Simulation summary

SrRaF4 (space group I4_1/amd) by r2SCAN meta-GGA → conduction-band density-of-states effective mass 0.47 m0, effective conduction band density of states (300 K) 8.1e+18 cm^-3, ΔE to next CB 0.97 eV, hole effective mass 4.2 m0, hole DOS mass m_dh 12 m0, valence band effective density of states N_v at 300 K 1e+21 cm^-3
AuPd2Nb (space group Pmmn) by r2SCAN meta-GGA → elastic tensor component C44 73.7 GPa, elastic tensor component C55 55.0 GPa, elastic tensor component C66 42.9 GPa
PuBaTl2Br8 (space group P2/m) by r2SCAN+rVV10 shifted to the HSE06 gap → theoretical optical absorption onset relative to E_g 0.03 eV, direct absorption onset at α = 10 μm⁻¹ 1.50 eV, 589 nm absorption coefficient due to k-conserving transitions 6.4 per μm, maximum theoretical PV efficiency for a 0.5-micrometer-thick absorber (direct absorption only) 31.9 %
La2IrPt3Ga4 (space group P-4m2) by r2SCAN meta-GGA → spectral reflectance R(λ) at 450 nm 49 %, spectral reflectance R(λ) at 550 nm 52 %, spectral reflectance R(λ) at 633 nm 52 %, spectral reflectance R(λ) at 650 nm 53 %